First-principles data

* PtAgAu (space group C2/m): DFT (r2SCAN) resistivity × MFP, worst axis 13.6 ×10⁻¹⁶ Ω m²
* monazite praseodymium phosphate: DFT (r2SCAN) EFG Vzz (P) -1.02 ×10²¹ V/m², quadrupole asymmetry parameter for phosphorus 0.54
* intermetallic VMoPt2 (space group Cmmm): DFT (r2SCAN) electronic density of states at the Fermi level N(EF) 0.77 per eV per atom
* Ag6SbF12 (space group R-3): DFT (r2SCAN) volume per atom 15.8 A^3/atom
* Gd6NiTe2 (gadolinium nickel telluride) (space group P-62m): r²SCAN+rVV10 Ni local moment -0.08 μB, Te local moment -0.06 μB
* SnB2S4 (space group Cccm): DFT (r2SCAN) mh* along c 0.46 mₑ, hole effective mass along the a axis 0.51 mₑ, hole effective mass along the b axis 3.2 mₑ
* ZnAu2SnTe4 (zinc gold tin telluride) (space group I-42m): r²SCAN+rVV10 nearest-neighbour Zn–Te distance 2.66 angstrom, nearest-neighbour Au–Te distance 2.71 angstrom, nearest-neighbour Sn–Te distance 2.82 angstrom
* BaCdSbF (space group P4/nmm): r²SCAN+rVV10 electron DOS effective mass 0.35 mₑ, conduction-band effective DOS at 300 K 5.3e+18 per cm³, energy offset of the second conduction band from the first 1.16 eV, mh* 0.47 mₑ, mh* (DOS) 2.4 mₑ, 300 K effective density of valence-band states NV 9.3e+19 per cm³
* CsBeAuS2 (space group Cmme): r²SCAN+rVV10 shifted to the HSE06 gap calculated absorption onset energy minus bandgap 0.02 eV, energy at which direct absorption first reaches 10 per micrometre 2.32 eV, maximum theoretical PV efficiency for a 0.5-micrometer-thick absorber (direct absorption only) 21.7 %
* BaZnSbF7 (space group P21/c): DFT (r2SCAN) CBM effective mass 4.70 mₑ
* Fr2ZnGe (francium zinc germanide) (space group Cmcm): DFT (r2SCAN) distance to the convex hull 0.0 meV atom⁻¹, D_calc 5.94 g/cm^3, formation energy with SOC -0.141 eV/atom
* CeGaSe2 (cerium gallium selenide) (space group P21/m): r²SCAN shifted to the HSE06 gap principal refractive index at 589 nm (axis inclined 8° to c) 3.13, n(589 nm) nearly ⊥ bc 3.23, refractive index n along [010] at λ = 589 nm 3.45
* intermetallic PdPtZnAl (space group F-43m): DFT (r2SCAN) plasma frequency 8.09 eV, root-mean-square Fermi velocity 10.1 ×10⁵ m/s, ρλ 7.79 ×10⁻¹⁶ Ω m²
* intermetallic CrIr4CuGa2 (space group P4/mmm): DFT (r2SCAN) single-crystal elastic constant C11 424 GPa, single-crystal elastic constant C12 129 GPa, single-crystal elastic constant C13 214 GPa, single-crystal elastic constant C33 335 GPa, single-crystal elastic constant C44 147 GPa, single-crystal elastic constant C66 64.9 GPa
* NaTlIn2Br4 (space group P2/m): r²SCAN+rVV10 6s-projected electron count per Tl site in the occupied bands 1.9, mean energy of the filled thallium 6s states measured from the valence band edge -4.70 eV, 6p-projected electron count per Tl site in the occupied bands 0.9, 5s-projected electron count per In site in the occupied bands 1.9, mean energy of the filled indium 5s states measured from the valence band edge -3.29 eV, 5p-projected electron count per In site in the occupied bands 0.8
* BaMg2F8 (barium magnesium fluoride) (space group C2/m): hybrid DFT (HSE06) calculated Eg 3.95 eV